First-principles data

Within r²SCAN+rVV10, the band of the bend of OH bonded to Hf and two Zr (the lower in wavenumber of 2 such; one mode per cell) at the reacting site after the step O-H* + HfCl4 → O-HfCl3* + HCl on hydroxylated monoclinic ZrO2(001) (bridging OH density 7.5 nm⁻²) (1.1 nm² cell) (remark: such values missed their lab check in r2SCAN+rVV10; the product may have lower forms; less sure, as it couples to atoms that were held) is found to have a band position (harmonic approximation) of 582 cm^-1. Within rev-vdW-DF2, the band of the rock of CH3 bonded to Si (the highest in wavenumber of 3 such; 3 modes per cell) at the reacting site after the step O-H* + SiMe3(NMe2) → O-SiMe3* + HNMe2 on α-quartz SiO2(10-10) with 7.6 vicinal SiOH/nm² (1.3 nm² cell) (remark: such values missed their lab check in r2SCAN+rVV10; the product may have lower forms) is found to have an intensity-weighted ⟨ν̃_harm⟩ of 847 cm^-1. Silicon at the hafnium position paired with a vacant oxygen site in orthorhombic hafnium(IV) oxide (space group Pca2_1, no. 29) (charge +2, at a 3-fold site of O, C1 symmetry, local vibrational mode: the 2nd highest of 2, mainly a stretch of O-Si) was studied in HSE06 at r²SCAN's lattice (remark: its lab check passed, but had no case like this; the structure may be metastable in r2SCAN; may lie within the host's longitudinal optical band), where its harmonic wavenumber ν̃ equals 856 cm^-1. The band of the symmetric B-H stretch of BH2 bonded to C and Si (one mode per cell) at the reacting site after the step BH3(g) → BH2* + H* (at the two atoms of one dimer (bare Si and bare C)) on bare Si(001)-2×1 (2.4 nm² cell) was studied in rev-vdW-DF2 (remark: the product may have lower forms), where its band position (harmonic approximation) equals 2472 cm^-1. Within PBEsol, the band of the umbrella of CH3 bonded to N (mixed with the antisymmetric deformation of CH3 bonded to Si; 2 modes per cell) at the reacting site before the step O-H* + O-SiMe2(NMe2)* → (O)2SiMe2* + HNMe2 (earlier: SiMe2(NMe2)2 binds at O-H and loses NMe2 as HNMe2) on amorphous InGaZnO4 with 6.9 OH/nm² (1.2 nm² cell) (remark: such values missed their lab check in r2SCAN+rVV10; one small patch, and a learned potential made the glass) is found to have an intensity-weighted ⟨ν̃_harm⟩ of 1373 cm^-1. Within r²SCAN+rVV10, the band of the umbrella of CH3 bonded to C (6 modes per cell) at the reacting site after the step N-H* + Mo(NtBu)2(NMe2)2 → N-Mo(NtBu)2(NMe2)* + HNMe2 on β-Si3N4(0001) with 6.0 NH2 and 6.0 NH per nm² (1.5 nm² cell) (remark: such values missed their lab check in r2SCAN+rVV10; the product may have lower forms) is found to have an intensity-weighted ⟨ν̃_harm⟩ of 1370 cm^-1 and a harmonic frequency with H replaced by D of 1040 cm^-1. The band of the Ge-P stretch of PH2 bonded to Ge (one mode per cell) at the reacting site after the step PH3(g) → PH2* + H* (at the two atoms of one dimer (bare Ge and bare Ge)) on bare Ge(001)-2×1 (2.6 nm² cell) was studied in r²SCAN+rVV10 (remark: the product may have lower forms), where its band position (harmonic approximation) equals 341 cm^-1 and its harmonic frequency with H replaced by D equals 333 cm^-1.